First-principles data

## a-SiO₂ (4.1 OH/nm²), band of the antisymmetric C-H stretch of CH3 bonded to C (2 modes per cell) at the reacting site after the step O-H* + SiMe3(OEt) → O-SiMe2(OEt)* + CH4, A_cell = 1.5 nm²
r²SCAN+rVV10 results
remark: such values missed their lab check in r2SCAN+rVV10; one small patch, and a learned potential made the glass; the product may have lower forms
intensity-weighted ⟨ν̃_harm⟩: 3110 cm-1
anharmonic wavenumber estimated from a Morse potential: 2984 cm-1
harmonic wavenumber ν̃ of the deuterated analogue (D instead of H): 2304 cm-1

## wurtzite GaN (space group P6₃mc, No. 186), complex formed by substitutional lithium on the gallium site and substitutional tin on the gallium site, charge -1, Cs symmetry, local vibrational mode: the 2nd highest of 9, mostly of atoms other than the defect's Li
r2SCAN results
remark: may lie within the host's longitudinal optical band
ν_harm: 759 cm-1
harmonic vibrational frequency with one ¹⁴N atom 2.04 Å from the defect's Li replaced by ¹⁵N: 751 cm-1

## hafnium oxide (HfO₂) (space group Pca2₁, No. 29), complex formed by a vacant oxygen site and an interstitial hydrogen atom, charge -3, at a 3-fold site of O, C1 symmetry, local vibrational mode: the highest of 3
HSE06 at r²SCAN's lattice results
remark: the structure may be metastable in r2SCAN
ν_harm: 1847 cm-1

## zinc-blende InP (space group F-43m), interstitial P, charge 0, Cs symmetry, local vibrational mode: the 2nd highest of 3 found about its light atoms, in a phonon gap
HSE06 at r²SCAN's lattice results
remark: its lab check passed, but had no case like this
harmonic wavenumber for a supercell of 64 lattice sites with single-k-point sampling: 280 cm-1

## bare ruthenium (0001) substrate, band of the bend of CH bonded to two C and two Ru (mixed with the bend of CH bonded to two C and Ru; the higher in wavenumber of 2 such; one mode per cell) at the reacting site after the step RuCp2 → Ru(C5H5)* + C5H5*, A_cell = 1.0 nm²
PBEsol results
remark: such values missed their lab check in r2SCAN+rVV10; the product may have lower forms
ν̃_harm: 865 cm-1

## hydrogen-terminated silicon (100)-(2×1) with one hydrogen atom at each end of every dimer, gain peak (mostly the C-H stretch of CH bonded to two C and Ru) in the infrared difference spectrum (after less before, reacting groups only, field normal to the surface, 20 cm-1 line width) of the step Si-H* + Ru(EtCp)(dmpd) → Si-Ru(EtCp)* + Hdmpd (dmpd = 2,4-dimethylpentadienyl), A_cell = 1.2 nm²
r²SCAN+rVV10 results
remark: the product may have lower forms
ν̃_harm: 3227 cm-1

## rhombohedral perovskite LaAlO₃, complex formed by substitutional hafnium on the aluminum site and an interstitial hydrogen atom, charge 0, C1 symmetry, local vibrational mode: the highest of 3 found about its light atoms, mainly a stretch of Hf-H
r2SCAN results
ν_harm: 1633 cm-1
harmonic frequency with the defect's H replaced by D: 1167 cm-1

## bare aluminum (111) substrate, band of the symmetric Si-C stretch of CH3 bonded to Si (one mode per cell) at the reacting site after the step SiMe3* → SiMe2* + Me* (earlier: SiMe3(NMe2) dissociates at its bond to NMe2), A_cell = 1.1 nm²
r²SCAN+rVV10 results
remark: such values missed their lab check in r2SCAN+rVV10; the product may have lower forms
ν̃_harm: 614 cm-1
harmonic wavenumber ν̃ of the deuterated analogue (D instead of H): 569 cm-1

## zinc-blende ZnS(110), with one H2S for each top Zn, a third of them split into SH and H, band of the wag of SH2 bonded to Zn (mixed with the rock of SH2 bonded to Zn; the higher in wavenumber of 2 such; one mode per cell) at the reacting site before the step S-H* + HfCl4 → S-HfCl3* + HCl, 1.2 nm² cell
PBEsol results
ν̃_harm: 647 cm-1

## Si2N2O (space group Cmc21), B on Si's site next to N on O's site, charge +2, C1 symmetry, local vibrational mode: the highest of 2, shared by the defect's B and N
HSE06 at r²SCAN's lattice results
remark: its lab check passed, but had no case like this; the ground state's spin is unsure
ν_harm: 1544 cm-1

## C-type Y₂O₃, complex formed by substitutional calcium on the yttrium site and substitutional nitrogen on the oxygen site, charge +2, C1 symmetry, local vibrational mode: the only one, mainly a stretch of O-N
r2SCAN results
remark: its lab check passed, but had no case like this
ν_harm: 1399 cm-1
localised-mode wavenumber in the harmonic approximation for ¹⁵N rather than ¹⁴N on the defect's N site: 1374 cm-1
harmonic vibrational frequency with ¹⁸O substituted for ¹⁶O at an O site 1.27 Å from the defect N atom: 1363 cm-1

## Si0.5Ge0.5(100), with OH on each dimer's Si and H on its Ge, on alternate sides of the row, band of the C-H stretch of CH3 bonded to N (one mode per cell) at the reacting site after the step O-H* + Hf(NMe2)4 → O-Hf(NMe2)3* + HNMe2, 1.2 nm² cell
rev-vdW-DF2 results
remark: one random arrangement of the alloy; the product may have lower forms
ν̃_harm: 2896 cm-1